tetragonal Cu6HfFeSb4 (space group I4mm, tetragonal) by DFT-PBE -> total magnetic moment per atom 0.24 μ_B/atom
CsPbBrCl2 (space group P4/mmm) by MACE-MPA-0 (machine-learned potential) (remark: doubtful: the cell and its end members may not have kept one structure) -> mixing enthalpy with respect to Pm-3m CsPbBr3 and Pm-3m CsPbCl3 1.251 meV atom⁻¹